Formula, Symmetry, Theory, Remark, Result
rhombohedral CeBr2, "R3m, no. 160", r²SCAN+rVV10, -, E_hull 5 meV per atom; E_coh 4.41 eV per atom; volumetric mass density 5.06 g/cm^3
tetragonal ScCo4P2, "P4_2/mnm, no. 136", r²SCAN, -, logarithmic derivative of the magnetic moment with respect to volume 2.42; incompressibility K 189 GPa
triclinic IrPtGe6S2, "P-1, no. 2", r²SCAN, "metallic, and in good metals electrons carry most of the heat", bulk modulus divided by modulus of rigidity 2.24; P-wave velocity VP 4.63 km/s; speed of sound (transverse waves) 2.45 km/s; vm 2.74 km/s; Debye characteristic temperature 304 K; minimum phonon thermal conductivity 0.74 W/m-K
monoclinic Cs8In2O7, "P2_1/c, no. 14", HSE06, -, computed direct band gap 3.47 eV; computed band gap in the presence of spin-orbit coupling 3.39 eV
monoclinic La2W2Si2C, "C2/m, no. 12", r²SCAN, -, product of resistivity and electron mean free path along the least favourable axis 44.6 ×10⁻¹⁶ Ω m²
tetragonal ErRh2Ge2, "I4/mmm, no. 139", r²SCAN, -, volume 17.1 A^3/atom
orthorhombic SrMgNiZn2, "Imm2, no. 44", r²SCAN, -, width of the energy range where the principal components of Re ε differ in sign 0.00 eV; mean imaginary dielectric constant ε₂ due to interband transitions at wavelengths of 800 to 2500 nm 43
trigonal CoAlOsO6, "P-31c, no. 163", r²SCAN+U, -, magnitude of ms(Co) with SOC 2.61 μB; magnitude of ms(Os) with SOC 0.47 μB; total spin magnetic moment with spin-orbit coupling 2.06 μB per formula unit
Y4TiSi2O9F6, Cmcm, r²SCAN, -, bulk modulus divided by modulus of rigidity 2.23; P-wave velocity VP 7.16 km/s; speed of sound (transverse waves) 3.79 km/s; vm 4.24 km/s; Debye characteristic temperature 542 K; minimum phonon thermal conductivity 1.5 W/m-K
tetragonal Ag3Se2, "P-42_1m, no. 113", r²SCAN, -, total magnetic moment per atom 0.10 μB per atom
C14H12F2MnO6, P21/c, r²SCAN+rVV10, -, effective hole mass for density of states calculations 11 m0; effective density of states in the valence band at 300 K 8.9e+20 per cm³; energy separation to the next valence band of the same spin 0.08 eV
tetragonal Ta2NbW, "P4/mmm, no. 123", r²SCAN, -, real part of the dielectric function at 633 nm -1.9; ε2 at 633 nm 14
monoclinic Sc6NS5, "C2/m, no. 12", r²SCAN, -, dip position in the reflection spectrum 420 nm; dip reflectance 9 %
tetragonal ScTa4Mn5, "P4/mmm, no. 123", r²SCAN, -, total magnetic moment per atom 0.50 μB per atom
rhombohedral PbAc2I2, "R-3m, no. 166", r²SCAN shifted to the HSE06 gap + spin-orbit coupling, -, zero-frequency electronic refractive index 3.32; clamped-ion dielectric permittivity ε(∞) 11.0; index of refraction at 589 nm 2.61; long-wavelength Δn 0.762; optical birefringence at 589 nm 0.837; optical absorption edge at 1 μm⁻¹ (direct transitions only) 0.73 eV
cubic Ta4Co2C, "Fd-3m, no. 227", r²SCAN, -, unscreened plasma frequency 1.98 eV; Fermi velocity vF (rms) 1.88 ×10⁵ m/s; ρλ 27.9 ×10⁻¹⁶ Ω m²; degree of transport spin polarisation 33 %